First-principles data

Task: estimate the rev-vdW-DF2//r2SCAN+rVV10 result for the reaction Ru(chd)(CO)2* + H2 → Ru(chd)(CO)2(H2) (which leaves the surface) on amorphous SiO2 with 4.1 OH per nm², carrying the product of Ru(chd)(CO)3 → Ru(chd)(CO)2* + CO (A = 1.45 nm² per cell) (remark: not checked against measurements; one patch of a glass that a learned potential made; the precursor's own reaction is doubtful; the slab has a lower form).
Answer: ΔE_rxn (separated reactants → adsorbed products) -0.31 eV, reaction energy to the fully separated products, referenced to the separated reactants 0.26 eV and energy of desorption of the volatile product 0.57 eV

Task: estimate the RPBE//rev-vdW-DF2 result for the reaction CH3CC* → CH2CC* + H* on Ru(10-15) (remark: not checked against measurements).
Answer: energy change of the surface reaction, each species adsorbed on its own -0.07 eV

Task: estimate the RPBE//rev-vdW-DF2 result for the reaction cyclo[CCHCHCHCH]* → cyclo[CCCHCHCH]* + H* on Si-terminated TaSi2(10-12) (remark: not checked against measurements; the surface itself rearranges).
Answer: energy change of the surface reaction, each species adsorbed on its own 0.03 eV

Task: estimate the r2SCAN+rVV10//rev-vdW-DF2 result for the reaction Ta(CH3)3Cl* + AlH3Cl* → TaH(CH3)3Cl* + AlH2Cl* on the Al-terminated Al3Ta(110) surface (remark: this method puts whole depositions too far uphill).
Answer: energy change of the surface reaction, each species adsorbed on its own -0.17 eV

Task: estimate the ωB97M-V//r2SCAN+rVV10 result for the reaction Hf(OtBu)4 → Hf(OtBu)3* + OtBu* (Hf(OtBu)4 = tetrakis(tert-butoxo)hafnium) on amorphous HfO2 with 6.7 OH/nm² (A = 2.39 nm² per cell) (remark: not checked against measurements; one patch of a glass that a learned potential made).
Answer: ΔE, separated reactants → adsorbed products, annealed surface -2.18 eV

Task: estimate the rev-vdW-DF2 result for the reaction Al(CH3)3Cl* + Rh(CO)2* → Al(CH3)2Cl* + Rh(CH3)(CO)2* on Rh(211) (remark: this method puts whole depositions too far uphill; a pose with a barely broken bond is lower).
Answer: energy change of the surface reaction, each species adsorbed on its own -1.39 eV

Q: What does rev-vdW-DF2 give for breakdown of SiClCH3 already adsorbed on iridium (111) into CH3* and SiCl* (remark: not checked against measurements)?
A: The energy change of the surface reaction, each species adsorbed on its own is 0.00 eV.

Q: What does rev-vdW-DF2//r2SCAN+rVV10 give for the reaction [C6H17N2Si]* + Mo(NtBu)2(NMe2)2 → NMe2* + [C6H17N2Si]Mo(NtBu)2(NMe2)* (Mo(NtBu)2(NMe2)2 = bis(tert-butylimido)bis(dimethylamido)molybdenum) at a full inhibitor layer of bis(dimethylamino)dimethylsilane (bound by SiMe2(NMe2)2 → SiC6H17N2* + ½ H2; 2.0 per nm²) on clean Mo(110) (A = 1.54 nm² per cell) (remark: not checked against measurements)?
A: The ΔE_rxn (separated reactants → adsorbed products) is 1.13 eV.

Task: estimate the RPBE//rev-vdW-DF2 result for SiFN(CH3)2* → N(CH3)2* + SiF* on Si-terminated IrSi(011) (b < a < c) (remark: not checked against measurements).
Answer: energy change of the surface reaction, each species adsorbed on its own 0.40 eV

Task: estimate the rev-vdW-DF2//r2SCAN+rVV10 result for the etch step (*Si)(*SiH)2SiF + F2(g) → (*SiH)2SiF2 + *SiF (F2 breaking the Si-Si back bond) on H/Si(110) at a coverage of one H on every top-layer Si atom (simulation cell of 1.25 nm²) (remark: not checked against measurements).
Answer: E(product) − E(separated reactants) -7.20 eV

Q: What does rev-vdW-DF2//r2SCAN+rVV10 give for the reaction MoOCl4 → MoOCl3* + Cl* at a full inhibitor layer of pyridine (bound by pyridine → C5H4N* + ½ H2; 4.7 per nm²) on bare W(110) (1.48 nm² cell) (remark: not checked against measurements; the inhibitors move aside, over an unknown barrier)?
A: The ΔE_rxn (separated reactants → adsorbed products) is -1.05 eV.

Task: estimate the r2SCAN+rVV10//rev-vdW-DF2 result for the formation of N(CH3)2* and SiCl3* from SiCl3N(CH3)2* on (10-11)-oriented hexagonal MoSi2 with a terminating Si layer (remark: not checked against measurements).
Answer: energy change of the surface reaction, each species adsorbed on its own -0.54 eV

Task: estimate the r2SCAN+rVV10 result for the etch step (*N)2SiF2 + HF(g) → (*N)SiF3 + *NH (HF breaking the Si-N back bond; once the site has reacted with 1 HF) on F/NH-terminated a-Si3N4 (4.3 F/nm², 4.3 NH/nm²) (1.16 nm² slab cell, reaction at the Si with starting bonds of 1.58 and 1.58 Å to F and 1.72 and 1.74 Å to N, of which the 1.72 Å one is cleaved) (remark: not checked against measurements; its edge-sharing tetrahedra may be unusually reactive; one patch of a glass that a learned potential made; one site of one small amorphous model; the surface is metastable, as it has a lower form).
Answer: E(product) − E(separated reactants) -1.09 eV

Q: What does r2SCAN+rVV10//rev-vdW-DF2 give for the elementary step Ta(NH3)I3(ad) → TaI3(ad) + NH3(ad) on ε-TaN(10-11) terminated by N atoms (remark: this method puts whole depositions too far uphill)?
A: The energy change of the surface reaction, each species adsorbed on its own is -0.73 eV.

Q: What does RPBE//r2SCAN+rVV10 give for the reaction Mo(NMe2)4 → Mo(NMe2)3* + NMe2* (Mo(NMe2)4 = tetrakis(dimethylamido)molybdenum) on clean Cu(111) (A = 0.88 nm² per cell) (remark: not checked against measurements)?
A: The ΔE, separated reactants → adsorbed products, annealed surface is 1.75 eV.

Q: What does RPBE//rev-vdW-DF2 give for *SiClF → *SiCl + *F on NbSi2(10-12) (Si-terminated) (remark: not checked against measurements)?
A: The energy change of the surface reaction, each species adsorbed on its own is -0.24 eV.

Task: estimate the optB88-vdW//r2SCAN+rVV10 result for the reaction O-H* + Hf(MeCp)2Me(OMe) → O-Hf(MeCp)2Me* + MeOH (Hf(MeCp)2Me(OMe) = methoxo(methyl)bis(methylcyclopentadienyl)hafnium) on Cu native-oxide surrogate, Cu2O(100) with 5.6 bridging OH per square nanometer (A = 1.43 nm² per cell) (remark: not checked against measurements).
Answer: ΔE_rxn (separated reactants → adsorbed products) -0.83 eV, reaction energy to the fully separated products, referenced to the separated reactants -0.45 eV and energy of desorption of the volatile product 0.38 eV

Task: estimate the r2SCAN+rVV10 result for the reaction Si-C + HF → Si-F + H-C of one molecule with one Si-C bond in Si32C16O48H32 supercell representing OSG (SiCOH) with one CH2 bridge per three oxygen bridges (lowest obtained in a survey of bonds of the same type) (remark: this method missed its lab check on reaction energies; the glass is a bond-switching model).
Answer: net reaction energy E_rxn (reference: molecule in vacuum and empty glass matrix, negative values favorable) -1.72 eV

Q: What does r2SCAN+rVV10//rev-vdW-DF2 give for the splitting of surface-bound CH3NCH2 into surface-bound CH3NCH and one hydrogen adatom on the silicon/titanium-terminated (131) face of C54 TiSi2 (a-axis shortest, c-axis longest) (remark: not checked against measurements)?
A: The energy change of the surface reaction, each species adsorbed on its own is 0.14 eV.

Task: estimate the optB88-vdW//r2SCAN+rVV10 result for the reaction SiH3Cl → SiH3* + Cl* on amorphous Al2O3 with 7.2 OH/nm² (A = 1.11 nm² per cell) (remark: not checked against measurements; a product has no bond to the surface, and might desorb; one patch of a glass that a learned potential made; the slab has a lower form).
Answer: ΔE, separated reactants → adsorbed products, annealed surface -1.07 eV

Task: estimate the r2SCAN+rVV10//rev-vdW-DF2 result for the reaction CH3CHCH2* → CH3CHCH* + H* on Si-terminated NiSi2(111) (remark: not checked against measurements).
Answer: energy change of the surface reaction, each species adsorbed on its own 0.20 eV

Task: estimate the optB88-vdW//r2SCAN+rVV10 result for the reaction HfCp2Me2 → C12H15Hf* + H* (by C-H scission, with the H going to the surface's N; HfCp2Me2 = bis(cyclopentadienyl)dimethylhafnium) on clean (100) surface of TiN (A = 1.16 nm² per cell) (remark: not checked against measurements).
Answer: ΔE_rxn (separated reactants → adsorbed products) -0.14 eV

Q: What does optB88-vdW//rev-vdW-DF2 give for the reaction AlH3F* + RuF4* → RuHF4* + AlH2F* on the Al-terminated RuAl(100) surface (remark: this method puts whole depositions too far uphill)?
A: The energy change of the surface reaction, each species adsorbed on its own is 0.83 eV.

Task: estimate the r2SCAN+rVV10//rev-vdW-DF2 result for the SiN(a) → N(a) + Si(a) dissociation step on the Al/Ni-terminated NiAl(110) facet (remark: not checked against measurements).
Answer: energy change of the surface reaction, each species adsorbed on its own 0.32 eV